DFT results

Crystal & Case & Method & Remark & Result \\
\hline
Si(100)-(2×1), with one NH2 and one H on each dimer, and every NH2 on the same side of the row & etch step (*Si)2(*SiH)Si(NH2) + HCl(g) → (*Si)2(*SiH)SiCl + NH3(g) (HCl replacing NH2), 1.18 nm² cell & HSE06-D3(BJ)//r2SCAN+rVV10 & its k-points omit Γ, so the gap may be too wide & calculated electronic band gap of the thin slab prior to the step, with surface states included 1.96 eV; slab valence band maximum (VBM) including surface states, relative to vacuum, before reaction -4.84 eV; energy of the lowest unoccupied state of the initial slab, referenced to vacuum -2.87 eV; calculated gap between the highest occupied and lowest unoccupied levels of the thin slab, surface states included, after the step and loss of any gaseous product 2.00 eV; vacuum-referenced energy of the slab's highest occupied state after reaction and desorption of any volatile product -5.12 eV; E$_{LUMO}$ of the reacted slab (E$_{vac}$ = 0, any gas product removed) -3.12 eV \\
α-cristobalite SiO$_{2}$(101) surface with 4.9 single silanols/nm² & etch step (*CH2)2(*O)SiF + HF(g) → (*CH2)2SiF2 + *OH (HF breaking the Si-O back bond; CH2 in place of two of the site's O neighbours), computational cell spanning 1.63 nm² in the surface plane & r2SCAN+rVV10 & - & calculated electronic band gap of the thin slab prior to the step, with surface states included 6.29 eV; calculated gap between the highest occupied and lowest unoccupied levels of the thin slab at the TS, including surface states 6.36 eV; calculated band gap of the thin slab with adsorbed products, including surface states 6.52 eV \\
β-Si$_{3}$N$_{4}$(0001) with surface group densities of 6.0 nm⁻² for OH and 6.0 nm⁻² for NH & etch step (*N)SiF3 + HF(g) → *NH + SiF4(g) (HF breaking the last Si-N back bond; once the site has reacted with 2 HF), computational cell spanning 1.50 nm² in the surface plane & HSE06-D3(BJ)//r2SCAN+rVV10 & one edge is a state of the slab's back; the reference surface relaxed to a lower form; the surface is metastable, as it has a lower form & calculated electronic band gap of the thin slab prior to the step, with surface states included 5.02 eV; slab valence band maximum (VBM) including surface states, relative to vacuum, before reaction -7.38 eV; energy of the lowest unoccupied state of the initial slab, referenced to vacuum -2.36 eV; calculated gap between the highest occupied and lowest unoccupied levels of the thin slab, surface states included, after the step and loss of any gaseous product 5.02 eV; vacuum-referenced energy of the slab's highest occupied state after reaction and desorption of any volatile product -7.06 eV; E$_{LUMO}$ of the reacted slab (E$_{vac}$ = 0, any gas product removed) -2.04 eV \\
(2×1)-reconstructed Si$_{0.5}$Ge$_{0.5}$(100) surface with each dimer atom terminated by one fluorine atom & etch step (*Ge)(*GeF)(*Si)SiF + F2(g) → (*Ge)(*GeF)SiF2 + *SiF (F2 breaking the Si-Si back bond), Si site, nearest neighbors before the step: F 1.59 Å, Si 2.35 Å, Ge 2.39 Å, Ge 2.47 Å, bond broken: 2.35 Å, cell area: 1.22 nm² & HSE06-D3(BJ)//r2SCAN+rVV10 & its k-points omit Γ, so the gap may be too wide; one random arrangement of the alloy & calculated electronic band gap of the thin slab prior to the step, with surface states included 1.82 eV; slab valence band maximum (VBM) including surface states, relative to vacuum, before reaction -7.38 eV; energy of the lowest unoccupied state of the initial slab, referenced to vacuum -5.55 eV; calculated gap between the highest occupied and lowest unoccupied levels of the thin slab, surface states included, after the step and loss of any gaseous product 2.04 eV; vacuum-referenced energy of the slab's highest occupied state after reaction and desorption of any volatile product -7.43 eV; E$_{LUMO}$ of the reacted slab (E$_{vac}$ = 0, any gas product removed) -5.39 eV \\